Calculated properties

r2SCAN gives CsGeBr$_2$F [Cm] a volume of 33 Å³/atom.

DD-RSH-CAM gives Mg$_3$H(BH$_4$)$_5$ [Cc] a calculated band gap of 9.9 eV.

r2SCAN+rVV10 gives W2ReTe3 [Pm] a magnetic moment of 0.0 μB/atom.

HSE06 gives Sr$_5$SnBr$_6$ [C2/m] a calculated least direct gap of 0.67 eV.

r2SCAN predicts that Re$_2$RuB$_2$ [P6$_3$/mmc] has a magnetic moment of 0.0 μB/atom.

r2SCAN+rVV10 predicts that PbFe$_2$Te$_4$ [C2/m] has a largest atomic moment of 3.11 μB and a magnetisation of 0.00 T.

r2SCAN predicts that Zr$_7$Mn$_2$Te$_2$ [Imm2] has a volume of 22 Å³/atom.

r2SCAN predicts that TlCrO$_2$ [R-3m] (remark: the magnetic order is undecided) has a largest atomic moment of 2.38 μB, a magnetisation of 0.62 T, a size of the spin polarisation at Fermi level of 77 % and a lead of parallel spins over the best other order of 3 meV per magnetic atom.

r2SCAN gives LiMnTe2 [P3121] a density of 5.49 g/cm³, a cohesive energy of 3.02 eV/atom and a states at Fermi level of 0.305 per eV per atom.

HSE06 with spin-orbit coupling gives BiB$_2$O$_3$F$_3$ [P1] an excess of the least direct gap over the band gap by HSE06 with spin-orbit coupling of 0.11 eV and a narrowing of HSE06's band gap by spin-orbit coupling of 1.45 eV.

r2SCAN+rVV10 predicts that CsVN$_2$ [C2/c] has a magnetic moment of 0.0 μB/atom.

r2SCAN+rVV10 predicts that Mn$_2$CoH$_5$ [I4mm] has a volume of 7 Å³/atom.